DFT results

C2ScSe2Y3(11-20) surface (P3m1), 3.7 Å thick film / r²SCAN+D3(BJ)-ATM / ionization potential: 3.74 eV
AlCo2SbTa2(110) surface (I-42d), 8.2 Å thick film / r²SCAN / surface energy per unit area: 2.49 J/m2
As3STe4Y8 (R-3m), neutral yttrium monovacancy (next to 2 As, 1 S and 3 Te), supercell of 32 atoms / r²SCAN / DOS within ~0.4 eV of E_F: 0.341 states/eV per atom
Ge2SiSn (C222) / DD-RSH-CAM / calculated largest gap near E_F: 0.712 eV / calculated occupied-unoccupied gap: 0.712 eV
AuC2Rb (P4/mmm), rubidium-site strontium, 1/8 substitution / GGA-PBEsol / substitution energy E_sub: -0.81 eV
orthorhombic perovskite scandium chromite(001) surface, 7.5 Å thick film / r²SCAN (remark: not the ground state) / electron affinity (EA): 3.55 eV
Ni2RhSc4 (R-3m) / GGA-PBEsol / DOS within ~0.4 eV of E_F: 0.694 states/eV per atom
Ca2Al3 (Fdd2), (100) surface, 7.6 Å film / HSE / calculated energy gap: 0.00 eV
Ru2IrCo (P-6m2), (11-20) surface, 6.7 Å film / r²SCAN / ⟨d_NN⟩: 2.523 angstrom / separation of the film's two opposite outermost atomic planes: 5.288 angstrom / shortest interatomic distance: 2.408 angstrom
Ag3Pt2, (110) thin film, thickness ≈ 9 Å, indexed as {210} in the underlying cubic cell / HSE / calculated energy gap: 0.00 eV
Pd3PtW2(110) surface (Pmm2), 6.8 Å thick film / r²SCAN / ⟨d_NN⟩: 2.664 angstrom / separation of the film's two opposite outermost atomic planes: 4.649 angstrom / shortest interatomic distance: 2.612 angstrom
Ga3Mn2Ti(100) surface (Cmmm), 5.7 Å thick film / GGA-PBEsol (remark: doubtful) / net magnetization: 0.80 Bohr magnetons per atom
HfS6SnTi (Cm), free-standing 2D crystal, thickness of 2 layers / r²SCAN+D3(BJ) / ⟨d_NN⟩: 2.469 angstrom / vertical distance between the top and bottom atoms: 8.903 angstrom / mean interlayer spacing ⟨d⟩: 5.888 angstrom
CaNi8 (I4/mmm), neutral hydrogen interstitial, supercell of 27 atoms / PBEsol+DMFT / largest long-lived d-shell local moment in the paramagnetic state: 0.312 μB / max. d-shell μ_inst: 1.018 μB
Sr2Ir2GaSi (P4mm), neutral Ar interstitial, 24-atom cell / v2-sregTM / DOS within ~0.4 eV of E_F: 0.470 states/eV per atom
AsGa4Sb3 (P-4m2), neutral antimony monovacancy (site 1 of 2), supercell of 32 atoms / HSE / calculated largest gap near E_F: 0.268 eV / calculated occupied-unoccupied gap: 0.000 eV [experimental value: undoped GaAs0.25Sb0.75 (alloy, F-43m): band gap = 0.68 eV (polycrystal, 300 K, optical)]